Calculated properties

formula  symmetry  case  theory  remark  result
aqueous reaction of H3PO4 with GeF3-NHGe(OH)3 (a model cluster for the oxidised surface of germanium nitride) that breaks the Ge–N bond  -  1 M etchant, 3 more waters treated explicitly, associative channel  ωB97M-V/C-PCM//B3LYP-D4  this method missed its lab check  relative Gibbs energy of the pre-reactive complex (25 °C, separated reactants as zero) 22.2 kJ/mol; relative Gibbs energy of intermediate 1 (adduct, 25 °C, separated reactants = 0) -35.6 kJ/mol; ΔG‡(TS2, H transfer) measured from the separated reactants at 25 °C 3.1 kJ/mol; G_rel of intermediate 2 (adduct, 25 °C, reference: reactants at infinite separation) 2.3 kJ/mol; relative free energy ΔG of the adduct INT3 at 25 °C with the separated reactants as reference -69.2 kJ/mol; G(TS4) − G(separated reactants) for H transfer at 25 °C -68.2 kJ/mol
α-cristobalite SiO2(101) with 4.9 single silanols per nm²  -  band of the bend of OH bonded to Si (mixed with the Si-O stretch of OH bonded to Si; motion of the slab's own bonds; 2 modes per cell) at the reacting site before the step O-HfBr3* + H → O-HfBr2* + HBr (earlier: HfBr4 binds at O-H and loses Br as HBr), 1.6 nm² cell  r2SCAN+rVV10  such values missed their lab check in r2SCAN+rVV10; less sure, as it couples to atoms that were held  harmonic vibrational frequency of the band's lowest mode 864 cm^-1; harmonic wavenumber of the highest mode in the band 896 cm^-1; harmonic wavenumber for polarization perpendicular to the surface 884 cm^-1; harmonic frequency ω as probed by a surface-parallel IR field 872 cm^-1
gaseous AuMe(PF3)  -  name: methyl(trifluorophosphine)gold  CCSD(T)//ωB97X-D3(BJ)  not checked against measurements  IE_v 9.62 eV; adiabatic IE 9.12 eV; AEA 0.38 eV; anion VDE 3.10 eV
HfO2 (amorphous, 6.7 surface F per nm²)  -  B atom (bonded to 3 F, and to O of the surface) of intact adsorbed BF3, θ = 0.84 nm⁻²  HSE06 ΔSCF on r2SCAN+rVV10 geometries  its lab check passed, but had no case like this; one small patch, and a learned potential made the glass; the surface is metastable, as it has a lower form  BE(B 1s) relative to E_vac of the surface prior to adsorption (single-line experimental calibration) 199.75 eV
AlCl on Al/Rh-terminated RhAl(110) at an AlCl precoverage of 4.9 per nm²  -  in-plane cell area 1.01 nm²  RPBE//rev-vdW-DF2  the same calculation in rev-vdW-DF2 missed its lab check on clean surfaces  adsorption energy E_ads (negative = bound) -2.18 eV; ΔE_ads relative to the clean surface (positive = weaker adsorption) 0.49 eV
N on Si's site near the interface of pseudomorphic Si0.75Ge0.25 on Si(001)  -  0.3 Å into Si from interface 1, 4-fold Si-coordinated site  HSE06  one site in one model; this method missed its lab check  thermodynamic charge transition level ε(+1/0) referenced to the Si0.75Ge0.25 valence band maximum 0.13 eV; E_CBM(Si0.75Ge0.25) − ε(+1/0) 0.78 eV; energy of the +1/0 charge transition level above the valence-band maximum of silicon 0.39 eV; Ec − E(+1/0), Si 0.73 eV; thermodynamic charge transition level ε(0/-1) referenced to the Si0.75Ge0.25 valence band maximum 0.61 eV; E_CBM(Si0.75Ge0.25) − ε(0/-1) 0.30 eV
C2H4 at the θ-TaN(0001) surface, fully NH-terminated on the next N sites  -  molecular adsorption, coverage 1.12 nm⁻²  r2SCAN+rVV10  not checked against measurements; an idealized termination  adsorption energy (negative if bound) -0.23 eV
H-terminated Si(100)-(2×1) (one H per dimer atom)  -  surface Si atom (bonded to H and 3 Si, and to Cu of the adsorbate; level with the adsorbate-free surface's top heavy atom) beside the adsorbed product of the step Si-H* + Cu(hfac)2 → Si-Cu(hfac)* + Hhfac, θ = 0.85 nm⁻²  HSE06 ΔSCF on r2SCAN+rVV10 geometries  its lab check passed, but had no case like this; the product may have lower forms  BE(Si 2p3/2) relative to E_vac of the surface prior to adsorption (single-line experimental calibration) 104.28 eV; Si 2p3/2 relative binding energy (substrate line set to zero) 0.37 eV
AuAl2  Fm-3m  V on Al's site  r²SCAN  not checked against measurements  solution energy of V relative to bulk V and bulk Al 1.36 eV
gallium mononitride  No. 216  [100] tensile deformation with full transverse and shear relaxation  RPBE  past the first instability in r2SCAN  Cauchy stress at 35% tensile strain 58.6 GPa; Cauchy stress at 37.5% tensile strain 59.6 GPa; Cauchy stress at 40% tensile strain 59.9 GPa; Cauchy stress at 42.5% tensile strain 59.4 GPa; Cauchy stress at 45% tensile strain 58.3 GPa
(111)-oriented aluminum with 1.2 × 10¹⁴ oxygen atoms/cm² added to its bare surface  -  recoil ejection of AlO from the surface, AlO kicked as a unit along the outward surface normal, shared ligands included, bound by 9 Al-Al and 2 O-Al bonds, Al 0.76 Å below the topmost atom, 0.83 nm² supercell, T = 0 K, one 11.1 eV recoil trajectory  r2SCAN molecular dynamics  -  maximum pull-back force F_max(AlO) 3.15 eV/Å; AlO height relative to its initial position at maximum force 0.960 Å; ejection angle from the surface normal as the AlO clears the surface 18 degrees; in-plane translational energy of AlO on leaving the surface 0.19 eV; rovibrational kinetic energy of AlO as it clears the surface 1.76 eV; slab kinetic energy at the moment of AlO escape 0.40 eV
reaction Ti(N(CH3)2)2Cl2* → Ti(N(CH3)2)Cl2* + N(CH3)2* on Al-terminated Al3Ti(110) precovered with 8.6 Cl per nm²  -  in-plane cell area 1.4 nm²  optB88-vdW//rev-vdW-DF2  the same calculation in rev-vdW-DF2 missed its lab check on clean surfaces' barriers; the surface itself rearranges; the program warned about an electronic state; may include a further rebuilding of the surface; the layer is metastable; only an estimate, as no saddle converged  Ea from the adsorbed reactant 3.48 eV; Ea,app (from the gas-phase reactant) 2.59 eV
Cl on O's site in amorphous In-Ga-Zn oxide (In:Ga:Zn = 1:2:1)  -  mean over sites  HSE06  a learned potential made the glass; not checked against measurements; the sites that gave a value needn't be typical  Fermi level, counted upwards from the conduction band minimum, at which the ion takes two electrons and parts into a neutral O vacancy and a distant ion (charge +1) 0.46 eV
amorphous Al2O3 on amorphous SiO2  -  O atom (bonded to 4 Al at 1.82 to 2.04 Å; 4.3 Å from the defect's centre; 5.4 Å into the amorphous Al2O3 from the interface) at an O vacancy (charge +2; 3.7 Å into the amorphous Al2O3 from the interface) in a stack  HSE06  one small model of the interface; includes a wider rearrangement of the stack  ground-state IAO charge of O -0.86 e
one F atom on free-standing monolayer h-BN with a six-atom hole (one ring)  -  at the transition state for passing through  RPBE-D3(0) on r2SCAN+rVV10 geometries  the top is no saddle, but the path's highest minimum  total spin magnetic moment 1 Bohr magnetons
amorphous phase of InGaZnO4 (270 K/ps quench)  -  O atom (neighbours Ga at 1.82 Å (which has 4 O), Ga at 1.88 Å (4 O), In at 2.28 Å (6 O); 2.59 Å from the defect) at an O vacancy (charge 0; the missing O was bonded to 2 In and 1 Ga; nearest metals In at 1.7 Å, In at 2.1 Å, Ga at 2.4 Å, Ga at 3.1 Å and Ga at 3.4 Å)  r2SCAN with a full core hole  such values missed their lab check; a learned potential made the glass; the structure isn't a minimum in HSE06  shift in the O K-edge absorption threshold with respect to the same atom without the defect -0.25 eV; O K-edge XAS centroid shift vs. the same atom in the defect-free structure -0.23 eV
single gas-phase pair of neutral La and Pb atoms  -  head-on impact, CM-frame energies, lowest electronic state obtained  scalar-relativistic Hartree-Fock  not checked against measurements; lacks spin-orbit coupling, which matters here  apsis of the collision at 1 eV 2.480 Å; apsis of the collision at 3 eV 2.311 Å; apsis of the collision at 10 eV 2.001 Å; apsis of the collision at 30 eV 1.697 Å; apsis of the collision at 100 eV 1.350 Å
a-Ta2O5 (4.7 OH/nm²)  -  Ti atom (in C9H21O3Ti; bonded to 3 O, and to 3 O of the surface) of the adsorbed product of the step O-H* + Ti(OiPr)4 → O-Ti(OiPr)3* + iPrOH, θ = 0.79 nm⁻²  r2SCAN ΔSCF on r2SCAN+rVV10 geometries  not checked against measurements; one small patch, and a learned potential made the glass; the surface is metastable, as it has a lower form; the product may have lower forms; less sure for a transition metal in a compound  core-level Ti 2p3/2 binding-energy shift (relative to Ti bonded to 4 O in gaseous Ti(OiPr)4) 0.09 eV; initial-state part of the Ti 2p3/2 shift (relative to Ti bonded to 4 O in gaseous Ti(OiPr)4) 1.29 eV; final-state (screening) part of the Ti 2p3/2 shift (relative to Ti bonded to 4 O in gaseous Ti(OiPr)4) -1.20 eV
bond scission in SiCl4* yielding SiCl3* + Cl* on Si-terminated Mo3Si(110) after adsorption of an additional 8.9 Si atoms nm⁻²  -  in-plane cell area 1.35 nm²  optB88-vdW//rev-vdW-DF2  the same calculation in rev-vdW-DF2 missed its lab check on clean surfaces' barriers  Ea from the adsorbed reactant 1.12 eV; Ea,app (from the gas-phase reactant) 0.51 eV
the aqueous cleavage of the Si-N bond of Si(NH2)2-NH in the ring Si(NH2)2NH(SiH2NH)3 (a cluster model of silicon nitride) by water  -  3 further explicit waters, in pure water, associative path  r2SCAN-D4/SMD//B3LYP-D4  this method missed its lab check  relative Gibbs energy of the pre-reactive complex (25 °C, separated reactants as zero) 7.3 kJ/mol; ΔG of TS1 for Si-O bond formation at 25 °C with respect to the separate reactants 73.6 kJ/mol; relative Gibbs energy of intermediate 1 (adduct, 25 °C, separated reactants = 0) -9.3 kJ/mol; ΔG‡(TS2, H transfer) measured from the separated reactants at 25 °C 32.7 kJ/mol; G_rel of intermediate 2 (adduct, 25 °C, reference: reactants at infinite separation) 30.9 kJ/mol; relative free energy ΔG of the adduct INT3 at 25 °C with the separated reactants as reference 12.7 kJ/mol
Au_Si with additional H near the interface of HfO2/SiO2 on strained Si0.75Ge0.25(001) (strained to Si)  -  3.0 Å inside Si0.75Ge0.25 from interface 1, the top Si0.75Ge0.25 (001) surface capped by SiO2  TASK  one site in one model; shallow levels aren't counted  most stable defect charge state with the Fermi energy at the valence-band maximum of Si0.75Ge0.25 0.00 e; lowest-energy charge state with the Fermi level at the Si0.75Ge0.25 CBM -1 e
amorphous gallium zinc oxide with an atomic Ga:Zn ratio of 1:1  -  O atom (of a hydroxyl; neighbours Ga at 1.86 Å (which has 4 O), Zn at 2.02 Å (4 O); H at 0.986 Å; 0.99 Å from the defect) at interstitial H (charge +1; as a hydroxyl; nearest metals Ga at 2.3 Å, Ga at 2.3 Å, Zn at 2.4 Å, Ga at 2.7 Å and Zn at 3.0 Å), 1 eV line broadening, absolute energy scale set by the measured peak of ZnO  LAK with a full core hole on r2SCAN geometries  not checked against measurements; a learned potential made the glass; includes a lasting rearrangement of the glass  O K-edge σ_abs at peak 1 of 2 1.24 Mb; X-ray absorption cross-section σ at the 2nd of 2 O K-edge peaks 1.38 Mb
polar orthorhombic (Pca21) Hf0.5Zr0.5O2 with Al on 3.12% of the cation sites and H on 1.56% of the anion sites  -  stress-free, one quasi-random Zr16Hf15AlO63H cell, lowest unconstrained path found for polarization reversal in 32 formula units  r2SCAN+rVV10  not checked against measurements  polarisation switching barrier 48.1 meV per formula unit
scission of the Si-N bond of Si(NH2)2(OH)-N(SiH3)2 (a Si3N4 model cluster) by H2PO4⁻ in aqueous solution  -  1 M etchant, 3 more waters treated explicitly, associative channel  LC-ωPBE-D3(BJ)/SMD//B3LYP-D4  this method missed its lab check  relative free energy ΔG of the adduct INT3 at 25 °C with the separated reactants as reference 4.4 kJ/mol; Gibbs free energy of the fourth transition state (Si-N bond cleavage) relative to the separated reactants at 25 °C 8.3 kJ/mol; free energy of the product complex with respect to the isolated reactants at 25 °C -15.1 kJ/mol